Simulation summary

| formula | case | method | remark | result |
|---|---|---|---|---|
| pre-reaction complex of the gas-phase insertion MoBr4 + SiCl2 → Mo(SiBrCl2)Br3 | multiplicity = 3 | ωB97X-D3(BJ) | - | molybdenum–bromine distance for the bond that the reaction cleaves 2.46 Å; MBO(Mo–Br) for the bond broken during the reaction 0.85; d(Mo–Si) for the bond formed by the reaction 3.46 Å; Mo-Si Mayer bond order (bond formed by the reaction) 0.03; d(Si–Br) for the bond formed by the reaction 2.62 Å; Si-Br Mayer bond order (bond formed by the reaction) 0.49 |
| transition state for the protolysis reaction MoBr4 + CH3CH(CH3)OH → Mo(CH3CH(CH3)O)Br3 + HBr in the gas phase | triplet channel | ωB97X-D3(BJ) | - | Mo-Br distance (breaking bond) 2.75 Å; order of the breaking molybdenum-bromine bond from Mayer analysis 0.52; H-O distance (breaking bond) 1.41 Å; order of the breaking hydrogen-oxygen bond from Mayer analysis 0.20; distance between the Mo and O atoms of the bond being made 1.91 Å; Mayer bond order of the developing molybdenum–oxygen bond 0.80 |
| gas-phase transition state leading from MoO2Br2 + Si(NH2)4 to MoO2(NH2)Br + SiBr(NH2)3 | singlet path; second reactant: a molecular model of an amino group; surface modeled: silicon nitride | ωB97X-V | another of the model's groups binds in the highest saddle, which may lie too low | Mo-Br distance (breaking bond) 3.00 Å; order of the breaking molybdenum-bromine bond from Mayer analysis 0.35; Si-N distance (breaking bond) 1.96 Å; order of the breaking silicon-nitrogen bond from Mayer analysis 0.77; distance between the Mo and N atoms of the bond being made 2.15 Å; Mayer bond order of the developing molybdenum–nitrogen bond 0.62 |